## HfSb2SrTe2 (P4mm, #99), (100) in-plane biaxial strain of -0.75%
PET-OMAD-S+D3(BJ) (machine-learned potential) results
lowest zone-centre optic mode frequency (negative when imaginary): 57.96 cm^-1

## O6SrTiY2 (R32, #155)
MACE-MPA-0+D3(BJ) (machine-learned potential) results
lowest zone-centre optic mode frequency (negative when imaginary): -307.3 cm^-1

## chalcopyrite CuGaSe2 (I-42d), +1.5% biaxial strain in the (001) plane, other dimensions held
PBE results
lowest zone-centre optic mode frequency (negative when imaginary): 63.56 cm^-1

## O6Sn2TiZr (Pmm2, #25)
MACE-MPA-0 (machine-learned potential) results
lowest zone-centre optic mode frequency (negative when imaginary): 31.65 cm^-1

## O8Sr3V2 (R-3m, #166), +1.2% axial strain in the [0001] direction
PBEsol results
lowest zone-centre optic mode frequency (negative when imaginary): -75.63 cm^-1
average ε∞: 3.916
mean long-wavelength refractive index: 1.979
double refraction (ne − no): 0.011

## In2GaAlO6 (P-6m2), at 4 GPa
r2SCAN results
lowest zone-centre optic mode frequency (negative when imaginary): 92.97 cm^-1

## GeSi7 (P-43m), -2.25% biaxial strain in the (001) plane, other dimensions held
PBE results
lowest zone-centre optic mode frequency (negative when imaginary): 109.1 cm^-1

## As3In6NP2 (P3m1, #156)
MACE-MPA-0 (machine-learned potential) results
lowest zone-centre optic mode frequency (negative when imaginary): 28.47 cm^-1

## KNaGeF6 (F-43m)
PET-MAD-S 1.6+D3(BJ) (machine-learned potential) results
lowest zone-centre optic mode frequency (negative when imaginary): 45.41 cm^-1

## ordered GaP0.5As0.5 (P-4m2, #115), keeping the In2PAs lattice
PBE results
lowest zone-centre optic mode frequency (negative when imaginary): 88.35 cm^-1

## KLiTe2 (P63/mmc)
PW91 results
lowest zone-centre optic mode frequency (negative when imaginary): -35.72 cm^-1

## CNTi2 (P4/mmm, #123), external pressure of 2 GPa
SevenNet-0 (machine-learned potential) results
lowest zone-centre optic mode frequency (negative when imaginary): 199.6 cm^-1

## Al5In3P2N2Sb4 (Cm)
PET-OMat-S (machine-learned potential) results
lowest zone-centre optic mode frequency (negative when imaginary): 33.88 cm^-1

## ordered Si1.5Ge0.5C (Pmm2, #25)
PET-OMat-S (machine-learned potential) results
lowest zone-centre optic mode frequency (negative when imaginary): 96.81 cm^-1

## CrNW (P4/nmm, #129)
MACE-MPA-0 (machine-learned potential) results
lowest zone-centre optic mode frequency (negative when imaginary): 54.68 cm^-1

## NiAs-type PbPt
PBEsol results
lowest zone-centre optic mode frequency (negative when imaginary): 73.61 cm^-1